- Sb6AlP4As3 [R3m]: PBEsol density of states within about 0.4 eV of the Fermi level 0.178 states/eV per atom
- Pb2SnNb3O9 [P-3m1]: r2SCAN density of states within about 0.4 eV of the Fermi level 0.360 states/eV per atom
- monoclinic ordered W0.25Mo0.75Se0.25Te1.75 [Pm], +1% strain applied along the [100] axis: PBEsol density of states within about 0.4 eV of the Fermi level 0.363 states/eV per atom
- HfW5CN5 [P3m1]: SCAN density of states within about 0.4 eV of the Fermi level 0.356 states/eV per atom
- monoclinic Mg10TlCd [C2]: revTPSS density of states within about 0.4 eV of the Fermi level 0.378 states/eV per atom
- W3MoGe3Si5 [Cm], -1.6% uniaxial strain along [001]: PBE density of states within about 0.4 eV of the Fermi level 0.187 states/eV per atom, energy relative to the unstrained cell 4.893 meV/atom, uniaxial stress, positive in tension -6.784 GPa
- monoclinic Mo5CrN6 [C2/m], -3% equibiaxial strain in (001), other strain components zero: LDA density of states within about 0.4 eV of the Fermi level 0.522 states/eV per atom
- RuIrO4 [P21/c]: PBEsol density of states within about 0.4 eV of the Fermi level 0.558 states/eV per atom
- monoclinic W2NbCN2 [Cm], ordering with Cm symmetry, 44% of pairs unlike: PBE density of states within about 0.4 eV of the Fermi level 0.391 states/eV per atom, energy relative to the Pm order -0.780 meV/atom
- HfVSe4 [Pc]: PBE density of states within about 0.4 eV of the Fermi level 0.356 states/eV per atom, spin polarisation near the Fermi level 72.64 %, largest spin moment on one atom 1.289 μB
- orthorhombic HfVO4 [Pmc21], +0.5% strain applied along the [001] axis: r2SCAN density of states within about 0.4 eV of the Fermi level 0.140 states/eV per atom, spin polarisation near the Fermi level 98.18 %, largest spin moment on one atom 1.060 μB
- Ag5NiSn2 [Pmmn], -0.8% biaxial strain in the (100) plane: PBEsol density of states within about 0.4 eV of the Fermi level 0.386 states/eV per atom, energy relative to the unstrained cell 1.025 meV/atom, mean in-plane stress, positive in tension -1.207 GPa
- tetragonal Ba2TaSnO6 [P4/mmm], +4.5% equibiaxial strain in (001), other strain components zero: r2SCAN+SOC (remark: doubtful) density of states within about 0.4 eV of the Fermi level 0.157 states/eV per atom
- spinel LiTi2O4 [Fd-3m], +4.5% biaxial strain in the (001) plane, other dimensions held: GFN1-xTB (tight binding) density of states within about 0.4 eV of the Fermi level 0.562 states/eV per atom, energy relative to the unstrained cell 26.88 meV/atom, mean in-plane stress, positive in tension 10.29 GPa
- hexagonal CaMg4Y [P-6m2], +1.6% isotropic strain within the (0001) plane: PBE density of states within about 0.4 eV of the Fermi level 0.836 states/eV per atom
- tetragonal ordered Cu2Sn0.5Si0.5O4 [I-4]: PBEsol (remark: doubtful) density of states within about 0.4 eV of the Fermi level 0.682 states/eV per atom, spin polarisation near the Fermi level -38.42 %
- monoclinic NbW3Se6Te2 [Pm], +0.8% strain applied along the [010] axis: PBE+D3(BJ) (remark: doubtful) density of states within about 0.4 eV of the Fermi level 0.278 states/eV per atom
- tetragonal Ru2Co2Cu3Al7 [P4mm], P = 12 GPa: PBE density of states within about 0.4 eV of the Fermi level 0.376 states/eV per atom, spin polarisation near the Fermi level 0.29 %
- MoAsI [Pnma], at 4 GPa: r2SCAN+rVV10 density of states within about 0.4 eV of the Fermi level 0.491 states/eV per atom
- NbW2MoS8 [P3m1], at 2 GPa: PBE+D3(BJ) (remark: doubtful) density of states within about 0.4 eV of the Fermi level 0.186 states/eV per atom
- monoclinic Ge5Si6C5 [Cm], P = 12 GPa: r2SCAN density of states within about 0.4 eV of the Fermi level 0.181 states/eV per atom
- Ru6Ir [P-3m1], at 1.5 GPa: PW91 density of states within about 0.4 eV of the Fermi level 0.886 states/eV per atom
- TiIr2NbO8 [Cmmm], at 8 GPa: r2SCAN density of states within about 0.4 eV of the Fermi level 0.266 states/eV per atom
- orthorhombic ordered Ta0.5Nb0.5WS4 [Pmm2], +3% isotropic strain within the (010) plane: LDA (remark: doubtful) density of states within about 0.4 eV of the Fermi level 0.406 states/eV per atom
- TaWSe4 [P-3m1]: PBE+D3(BJ) density of states within about 0.4 eV of the Fermi level 0.352 states/eV per atom
- cubic Pt3P2Se2 [I213]: PBE density of states within about 0.4 eV of the Fermi level 0.402 states/eV per atom
- hexagonal W2Mo5N7 [P-6m2]: r2SCAN density of states within about 0.4 eV of the Fermi level 0.547 states/eV per atom
- Pt2TeSe3 [P2/m], +2% biaxial strain in the (001) plane: r2SCAN (remark: doubtful) density of states within about 0.4 eV of the Fermi level 0.248 states/eV per atom
- trigonal ordered MoReS3.5Se0.5 [P3m1], +4.5% equibiaxial strain in (0001), other strain components zero: PBE+D3(BJ) density of states within about 0.4 eV of the Fermi level 0.464 states/eV per atom, energy relative to the unstrained cell 37.51 meV/atom, mean in-plane stress, positive in tension 7.296 GPa
- orthorhombic TaRu2IrO8 [Imm2], P = 10 GPa: revPBE density of states within about 0.4 eV of the Fermi level 0.468 states/eV per atom
- trigonal ordered Sn0.25Si1.75GeC [P3m1], P = 5 GPa: r2SCAN (remark: doubtful: the cells may differ in a second way, such as a distortion that only some of them made, so their differences needn't come from the stated change) density of states within about 0.4 eV of the Fermi level 0.264 states/eV per atom
- Ge [I4/mmm], started as I4/mmm: PBEsol+SOC density of states within about 0.4 eV of the Fermi level 0.453 states/eV per atom